Computed values

Calculations on a C atom (in C6H16NSi; bonded to 3 H and C; one of 2 alike) of the adsorbed product of the step O-H* + SiMe3(NEt2) → O-SiMe2(NEt2)* + CH4 on silanol-terminated SiO2 (α-cristobalite, (101) face) with 4.9 single ≡Si–OH sites per nm² (adsorbed at an areal density of 0.61/nm²) with r2SCAN ΔSCF on r2SCAN+rVV10 geometries (remark: not checked against measurements; the product may have lower forms) yield a core-level C 1s binding-energy shift (relative to C bonded to 3 H and C in gaseous SiMe3(NEt2)) of 0.10 eV.